Cl substituting for Co at the coincidence interface of Si-terminated CoSi₂(111) with Ta-terminated WC-type TaN(0001), solute replacing the most open Co atom, one per 0.86 nm², 7:12 surface-cell coincidence, 10.9° rotation, strain on TaN -2.2% and -2.2% by r2SCAN (remark: not checked against measurements; an idealized interface, with no sites tried inside the TaN) -> E_seg vs. substitutional solute in bulk CoSi₂ (E_seg < 0: segregation favored) -0.21 eV
Ti substituting for Si at the Σ5 (310)[001] symmetric tilt grain boundary in fluorite CoSi2, substituting for Si 0.2 Å from the boundary plane, one solute atom per 0.89 nm² by r2SCAN (remark: not checked against measurements) -> E_seg vs. substitutional solute in bulk CoSi₂ (E_seg < 0: segregation favored) -0.80 eV
B on a Si site at the Si-terminated CoSi₂(111)/N-terminated wurtzite AlN(0001̄) coincidence interface, solute on the most compressed Si site, one per 1.10 nm², 9:13 cell match, 13.9° rotation, AlN strain 0.7% and 0.7% by r2SCAN (remark: not checked against measurements; an idealized interface, with no sites tried inside the AlN) -> E_seg vs. substitutional solute in bulk CoSi₂ (E_seg < 0: segregation favored) -1.18 eV
Mg substituting for Si at the coincidence interface of Si-terminated CoSi2(111) with two sheets of graphene, one solute atom per 1.10 nm², matched at 3:7 surface cells, rotated by 10.9°, graphene strained by 0.1% and 0.1% by rev-vdW-DF2 (remark: not checked against measurements; an idealized interface, with no sites tried inside the graphene) -> minimum segregation energy over all sites, relative to a substitutional site in bulk CoSi₂ (negative if bound) -1.00 eV
Ta_Si substitutional defect at the coincidence-site-lattice interface of Si-terminated CoSi₂(111) with β-phase Si₃N₄(0001), solute on an Si site 2.3 Å from the interface, one per 0.49 nm², 4:1 cell match, 0° rotation, Si₃N₄ strain -1.2% and -1.2% by r2SCAN (remark: not checked against measurements; an idealized interface, with no sites tried inside the Si3N4; depends on the coverage, as the cell is narrow) -> E_seg vs. substitutional solute in bulk CoSi₂ (E_seg < 0: segregation favored) -0.03 eV